DFT results

HSE06 ΔSCF on r²SCAN geometries gives an Ag(Cd)-P(Te) pair in zinc-blende CdTe in #216 (charge +2, atom: Te with 1 P at 2.58 Å and 3 Cd at 2.86 to 2.96 Å, 2.6 Å from the defect) (remark: such values missed their lab check, which had only other elements) a change in tellurium 3d binding energy from its perfect-crystal value of 1.03 eV.